{"formula": "Li₂V(PO₄)F₂", "sg": "Pnma", "case": "element: Li", "xc": "DFT-HSE06", "mean binding energy Eb of the Li atoms [eV]": 4.44, "V_avg for 100% Li extraction [V]": 4.44, "(V_filled − V_empty)/V_empty for Li insertion [%]": -8.3, "decomposition energy after full lithium extraction (negative if stable) [meV/atom]": 121, "computed Eg of the Li-free host [eV]": 3.10, "theoretical gravimetric energy density (Li-ion cathode) [Wh/kg]": 1204}